Calculated properties

Sn2HfSiO8 [Imm2] by HSE06 (remark: doubtful: it includes the strain energy of another functional's geometry) => formation energy -2.32 eV/atom
Ga4AlP2As3 [R3m] by PET-OMat-S (machine-learned potential) => average volume per atom 22.6 Å³/atom
B2BrI5 [Pm], at 6 GPa by rVV10 (remark: without LO-TO splitting) => highest phonon wavenumber at q = 0 (without LO–TO splitting) 727 1/cm
Cd2Zn2SSe3 [P3m1] by MACE-MPA-0 (machine-learned potential) => K_0 49 GPa